tetragonal Er$_{2}$MgGe$_{2}$ (P4/mbm, #127) was studied in r2SCAN, where its 450 nm reflectance equals 48 %, its 550 nm reflectance equals 49 %, its 633 nm reflectance equals 47 % and its 650 nm reflectance equals 47 %.